- Mo(110), with half a layer of O in threefold hollows (2×1), surface Mo atom (bonded to O and 10 Mo, and to C of the adsorbate; 1.0 Å below the adsorbate-free surface's top heavy atom) beside intact adsorbed CO, coverage 0.89 per nm²: RPBE ΔSCF on r2SCAN+rVV10 geometries binding energy E<sub>b</sub> of the molybdenum 3d5/2 level with respect to the Fermi energy after calibration to one experimental line 228.01 eV, Mo 3d5/2 chemical shift referenced to the substrate's own Mo 3d5/2 line 0.11 eV